DFT results

AgAl6 [I4/mmm] by MACE-MPA-0 (machine-learned potential) -> elastic constant C44 22.76 GPa, Poisson's ratio (Hill average) 0.368, longitudinal speed of sound in a polycrystal 5.538 km/s, transverse speed of sound in a polycrystal 2.533 km/s, elastic Debye temperature 333.3 K
CoNiAl6 [R3m] by EAM (force field) -> elastic constant C44 28.36 GPa, Poisson's ratio (Hill average) 0.314, longitudinal speed of sound in a polycrystal 5.387 km/s, transverse speed of sound in a polycrystal 2.807 km/s, elastic Debye temperature 376.4 K
Cs2AlF5 [P4/mmm] by LDA -> elastic constant C44 25.68 GPa, Poisson's ratio (Hill average) 0.270, longitudinal speed of sound in a polycrystal 3.930 km/s, transverse speed of sound in a polycrystal 2.206 km/s, elastic Debye temperature 276.5 K
MgY4Zn2Al [R-3m] by PET-OMat-S (machine-learned potential) -> elastic constant C44 24.12 GPa, Poisson's ratio (Hill average) 0.262, longitudinal speed of sound in a polycrystal 4.420 km/s, transverse speed of sound in a polycrystal 2.510 km/s, elastic Debye temperature 287.2 K
Hf2Zn2Ga [P4/mbm] by SevenNet-l3i5 (machine-learned potential) -> elastic constant C44 59.26 GPa, Poisson's ratio (Hill average) 0.385
Co2Ni [I4_1/amd] by PET-OMat-S (machine-learned potential) -> elastic constant C44 141.1 GPa, Poisson's ratio (Hill average) 0.274, longitudinal speed of sound in a polycrystal 5.815 km/s, transverse speed of sound in a polycrystal 3.243 km/s, elastic Debye temperature 486.2 K
Cr4GeC2As [P-6m2] by PET-OMat-S (machine-learned potential) -> elastic constant C44 95.39 GPa, Poisson's ratio (Hill average) 0.308, longitudinal speed of sound in a polycrystal 6.304 km/s, transverse speed of sound in a polycrystal 3.317 km/s, elastic Debye temperature 492.0 K
Sr4AuGa [P4/mmm] by PET-OMat-S (machine-learned potential) -> elastic constant C44 10.52 GPa, Poisson's ratio (Hill average) 0.261, longitudinal speed of sound in a polycrystal 2.757 km/s, transverse speed of sound in a polycrystal 1.567 km/s, elastic Debye temperature 155.3 K
ScPd6Sn2 [P-62m] by SevenNet-0 (machine-learned potential) -> elastic constant C44 19.10 GPa, Poisson's ratio (Hill average) 0.419, longitudinal speed of sound in a polycrystal 4.029 km/s, transverse speed of sound in a polycrystal 1.508 km/s, elastic Debye temperature 197.6 K
RhTeS2 [R-3m] by PBEsol -> elastic constant C44 0.21 GPa
PdCuAsO [P4/nmm] by MACE-MPA-0 (machine-learned potential) -> elastic constant C44 4.64 GPa, Poisson's ratio (Hill average) 0.379, longitudinal speed of sound in a polycrystal 3.377 km/s, transverse speed of sound in a polycrystal 1.490 km/s, elastic Debye temperature 194.2 K
YInSe3 [R3c] by PET-MAD-S 1.6+D3(BJ) (machine-learned potential) -> elastic constant C44 14.53 GPa, Poisson's ratio (Hill average) 0.380, longitudinal speed of sound in a polycrystal 3.988 km/s, transverse speed of sound in a polycrystal 1.752 km/s, elastic Debye temperature 196.2 K